PBEsol predicts that Ba$_{2}$SrAl$_{2}$MoO$_{9}$ in P$\bar{3}$m1, trigonal has a low-frequency dielectric constant of 30.1. PBEsol predicts that YCo$_{2}$P$_{2}$ in I4/mmm, tetragonal has a magnetization M of 0.24 μB/atom.